Calculated properties

DFT-r2SCAN gives the (010) face of LiNbN2 (space group Pnma, #62) an ionization energy of 5.39 eV. Boltzmann equation in the hybrid HSE06 predicts that Fe2O2(TeO3) (space group P21/c) (remark: without scattering by spins) has a lattice thermal conductivity anisotropy ratio κ_max/κ_min at 300 K (BTE, HSE06) of 1.13, a κL along the lowest-κ direction at 300 K (HSE06, BTE) of 3.75 W/(m·K), an average lattice thermal conductivity at 300 K from the Boltzmann transport equation (HSE06) of 4.02 W/(m·K) and an average lattice thermal conductivity at 300 K for a grain size of 20 nm (HSE06) of 1.79 W/(m·K). Boltzmann equation in r2SCAN+rVV10, with Hg's mass set to 112.4 predicts that MgHgZn2Se4 (space group I-42m) (temperature: 300, mass of: Hg, mass: 112.4) has an average lattice thermal conductivity at 300 K (BTE, r2SCAN) with the atomic mass of one element changed of 2.90 W/(m·K), a phonon thermal conductivity κph in the highest-κ direction at 300 K, from the Boltzmann equation with r2SCAN and a modified mass for one element of 3.13 W/(m·K), a minimum over directions of the lattice thermal conductivity κl at 300 K from r2SCAN Boltzmann transport with mass substitution on one element of 2.43 W/(m·K), a ratio of κph along the most conductive direction to that along the least conductive at 300 K with one element assigned a different mass (Boltzmann transport, r²SCAN meta-GGA) of 1.29, an orientationally averaged lattice thermal conductivity κl at 300 K with monoisotopic elements and mass substitution on one species (Peierls–Boltzmann equation, r2SCAN) of 2.95 W/(m·K) and an average frequency-normalised phonon broadening at 300 K from Boltzmann transport in r2SCAN with a modified mass for one element of 2.04 %. r2SCAN+U predicts that ZnMnTi2O6 (space group R3, #146) has a crystal density of 4.92 g/cm3 and an energy above the lowest-energy combination of other phases of 41 meV per atom. DD-RSH-CAM with spin-orbit coupling gives Ba2Hf7O16 (space group R-3) a calculated band gap of 6.85 eV. r2SCAN+DMFT at 600 K with J = 0.6 eV and a fixed double counting, paramagnetic, with an assumed rate for phonons predicts that Mn6Co5Ga (space group Cmmm, #65) (j: 0.6, double counting: fixed, bands: r2scan, kelvin: 600) has a paramagnetic ρ_DMFT(600 K) of 109 uOhm cm and a DMFT thermopower in the paramagnetic state at 600 K of -3 μV K⁻¹. DFT-r2SCAN gives Ti4Re3Al (space group Pmmm, #47) a vF (rms) of 3.53 10⁵ m/s, a plasma frequency along the a axis of 5.14 eV, an ωp,b of 3.30 eV and a c-axis plasma frequency of 3.20 eV. DFT-r2SCAN gives trirutile Ta2VO6 a bulk modulus B of 209 GPa. DD-r2SCANH with spin-orbit coupling predicts that ilmenite MgSnO3 has a calculated band gap of 5.94 eV. As measured, MgSnO3 (phase not stated) has an optical gap of 3.38 eV (film, direct allowed, spray-deposited from 1:1 Mg:Sn solution, annealed at 500 C, Tauc plot). r2SCAN, at 300 K with vibrations gives LiEuSn (space group Pnma, #62) a phonon-corrected volume V at 300 K from the r2SCAN meta-GGA of 26.85 Å3/atom. DFT-r2SCAN gives the (10-12) surface of ScCu2P2 (space group P-3m1) a work function φ of 4.91 eV. Boltzmann equation in r2SCAN+U predicts that Mn5(AsO4)3Cl (space group P63/m, #176) has a relative contribution of phonon coherences to the lattice thermal conductivity at 300 K (BTE, r2SCAN+U) of 22.62 % and a r2SCAN+U BTE mode-averaged phonon linewidth normalized by frequency at 300 K of 3.30 %. r2SCAN+rVV10 predicts that La4Al3O10 (space group I4/mmm, #139) has a lowest plasma energy ħω_p over all polarisations of 0.44 eV, a principal plasma energy ratio ħω_p,mid/ħω_p,max of 1, a solar absorption efficiency of a flat surface of 84 %, a visible light transmittance of a film 200 nm thick of 22 %, a −Re(ε)/Im(ε) at a wavelength of 555 nm of 0.00 and a spectral reflectance at 555 nm of 10 %. r2SCANh gives ZnInGaSe4 (space group I-4) a calculated direct band gap of 2.33 eV, a calculated electronic band gap Eg with SOC included of 2.20 eV, a crystal density of 5.17 g/cm3 and an energy above the lowest-energy combination of other phases of 0 meV per atom. DFT-r2SCAN gives Gd3AlO6 (space group P-1, #2) a V/N of 13.4 Å3/atom. DFT-r2SCAN gives Cu3Sn (space group Cmcm, #63) a crystal density of 9.15 g/cm3, an energy above the lowest-energy combination of other phases of 30 meV per atom, a cohesive energy of 3.71 eV per atom and a density of states at the Fermi level of 0.23 per eV per atom. When Cu3Sn (orthorhombic Cu3Ti type, Pmmn) is measured, the density is 8.9 g/cm³.